DFT results

| Crystal | System | Theory | Remark | Core-level Cl 2p3/2 binding-energy shift (relative to Cl bonded to Mo in gaseous MoO2Cl2) [eV] | Final-state (screening) part of the Cl 2p3/2 shift (relative to Cl bonded to Mo in gaseous MoO2Cl2) [eV] |
|---|---|---|---|---|---|
| am-HfO2 with a surface F concentration of 6.7 at./nm² | Cl atom (bonded to Mo; one of 2 alike) of intact adsorbed MoO2Cl2, adsorbed at a surface density of 0.84 × 10¹⁴ per cm² | r2SCAN ΔSCF on r2SCAN+rVV10 geometries | not checked against measurements; one small patch, and a learned potential made the glass; the surface is metastable, as it has a lower form; at best metastable, as a reacted form is lower; less sure, as electrons probably drifted into a level that the hole pulls down | -0.56 | -1.39 |